First-principles data

r2SCAN+rVV10 run on MgMoTeO6 (0 0 1) surface (No. 18), outermost layer 2 O, subsurface Mo, from the bulk band edges finished: E_vac − E_VBM = 8.19 eV
HSE06 hybrid DFT run on BaPr2MnS5 (1 0 1) surface (No. 140), outermost layer Pr, subsurface S, from the bulk band edges (remark: 4f levels left out) finished: E_vac − E_VBM = 4.69 eV
HSE06 hybrid DFT run on α-quartz-type GaAsO4 (10-11) surface, outermost layer a half-occupied layer of Ga, subsurface GaO, from the bulk band edges finished: E_vac − E_VBM = 10.16 eV
HSE06 hybrid DFT run on Tl2CdGeTe4 (I-42m), (110) surface, ending in half a plane of Tl over Te, from the bulk band edges finished: E_vac − E_VBM = 4.35 eV